Simulation summary

Compound	Symmetry	Case	Functional	Remark	ΔE$_{sub}$ [eV]
Y$_{4}$Ru$_{3}$In	No. 123	germanium at the indium position, 1 in 4	SevenNet-0 (machine-learned potential)	-	-0.60
Cd$_{4}$ZnSeTe$_{4}$	No. 119	aluminum at the cadmium position (next to 4 Te), 1 in 20	MACE-MPA-0 (machine-learned potential)	-	0.41
SiS2	P21/c	Pt substituting for Si, 1 in 12	rVV10	-	3.01
Ga$_{4}$N$_{3}$As	No. 8	lead at the gallium position (next to 3 N), 1 in 16	HSE06	doubtful: it includes the strain energy of another functional's geometry	3.67